GGA-PBEsol gives Cs5AgO2Te (P4/mmm) (remark: doubtful) a mean electronic dielectric constant ε_∞ of 3.814 and a direction-averaged n(0) of 1.953.
GGA-PBEsol gives BeZnTe2 (I-42d) a mean electronic dielectric constant ε_∞ of 8.271 and a direction-averaged n(0) of 2.876.
EV93 predicts that PbMg₂CdTeSSe₂ (P1, #1) has a mean electronic dielectric constant ε_∞ of 5.988 and a direction-averaged n(0) of 2.447.
HLE16 predicts that ordered Cs₀.₂₅K₀.₇₅Cl (Cmmm, #65) has a mean electronic dielectric constant ε_∞ of 1.973 and a direction-averaged n(0) of 1.405.
GGA-PBEsol gives cesium rubidium indium bromide (CsRb₂InBr₄) (P2/m, #10) (uniaxially strained by +3.6% along [010], zero transverse strain) a mean electronic dielectric constant ε_∞ of 3.095 and a direction-averaged n(0) of 1.759.
GGA-PBEsol gives titanium platinum gallium antimonide (Ti₂Pt₂GaSb) (I4̄2d, #122) (remark: doubtful) a mean electronic dielectric constant ε_∞ of 20.24, an average lattice thermal conductivity at 300 K of 15.90 W/mK, a 300 K lattice thermal conductivity (LTC) transverse to the c axis of 16.24 W/mK, a lattice thermal conductivity parallel to c (300 K) of 15.22 W/mK, a mean κ_lat of the monoisotopic crystal at T = 300 K of 16.07 W/mK and a direction-averaged n(0) of 4.499.
GGA-PBEsol gives ordered Na₁.₅Li₀.₅BF₅ (C2/m, #12) a mean electronic dielectric constant ε_∞ of 1.761 and a direction-averaged n(0) of 1.327.
GGA-PBEsol predicts that Tl₂NbIO₆ (R3m, #160) has a mean electronic dielectric constant ε_∞ of 6.103, a direction-averaged n(0) of 2.470 and an optical anisotropy Δn (n_e − n_o) of -0.218.
GGA-PBEsol gives BaAg₂SiS₄ (I222, #23) (remark: doubtful) a mean electronic dielectric constant ε_∞ of 6.734 and a direction-averaged n(0) of 2.595.
GGA-PBEsol gives BaSrGeSe4 (Pm) (remark: doubtful) a mean electronic dielectric constant ε_∞ of 6.484 and a direction-averaged n(0) of 2.546.
SOGGA gives K₃Na₃Sb₂AsH₃ (R3, #146) (remark: doubtful) a mean electronic dielectric constant ε_∞ of 6.083 and a direction-averaged n(0) of 2.466.
GGA-PBEsol predicts that HgPbZn₃S₃Te₂ (Cm, #8) (remark: doubtful) has a mean electronic dielectric constant ε_∞ of 9.536 and a direction-averaged n(0) of 3.088.
EV93 gives cesium aluminum telluride (CsAlTe₂) (Ama2, #40) a mean electronic dielectric constant ε_∞ of 4.020 and a direction-averaged n(0) of 2.005.
r2SCAN meta-GGA gives BaLaScHfO₆ (R3, #146) a mean electronic dielectric constant ε_∞ of 4.124, a direction-averaged n(0) of 2.031 and an optical anisotropy Δn (n_e − n_o) of -0.037.
GGA-PBEsol predicts that Fr2KScI6 (Fm-3m) has a mean electronic dielectric constant ε_∞ of 3.741, a direction-averaged n(0) of 1.934 and an optical anisotropy Δn (n_e − n_o) of 0.000.
GGA-PBEsol gives Ba2SrS3 (P-3m1) a mean electronic dielectric constant ε_∞ of 4.977, a direction-averaged n(0) of 2.231 and an optical anisotropy Δn (n_e − n_o) of 0.004.